DFT results

r2SCAN+rVV10 predicts that triclinic VBr3F6 (space group P-1, triclinic) has a V 3d orbital occupancy per atom of 2.6, a vanadium 3d band centre (filled states only, valence band top at zero) of -5.47 eV, a Br 4p orbital occupancy per atom of 4.6, a bromine 4p band centre (filled states only, valence band top at zero) of -2.30 eV, a F 2p orbital occupancy per atom of 5.4 and a fluorine 2p band centre (filled states only, valence band top at zero) of -3.80 eV. r²SCAN gives cubic ZrRhBi (space group F-43m, cubic) an average electron effective mass of 1.30 mₑ. r²SCAN predicts that monoclinic La2RhAg (space group P21/m, monoclinic) has an incompressibility of 52 GPa. HSE06 gives monoclinic K3Ca2PaSe6 (space group C2/m, monoclinic) a calculated bandgap of 3.1 eV. r²SCAN predicts that NbNiRh (space group Amm2) has a worst-axis ρ_0λ of 36.6 ×10⁻¹⁶ Ω m². HSE06 predicts that triclinic C34H38N4O2 (space group P-1, triclinic) has a calculated bandgap of 1.7 eV. r²SCAN predicts that NiAuZn (space group Cm) has a Drude plasma energy ħΩ_p of 5.04 eV, a square root of the mean-square Fermi velocity of 5.90 ×10⁵ m/s, a λ × ρ_0 of 11.9 ×10⁻¹⁶ Ω m², a minimum plasma frequency of 3.68 eV, a maximum Drude plasma frequency of 6.12 eV and a ρ_0λ along the best axis of 8.19 ×10⁻¹⁶ Ω m². r²SCAN gives the Mössbauer hyperfine parameters of 99Ru in orthorhombic Sc6Ru5 (space group Immm, orthorhombic) an average Mössbauer isomer shift (IS) referenced to ruthenium metal of -0.04 mm/s.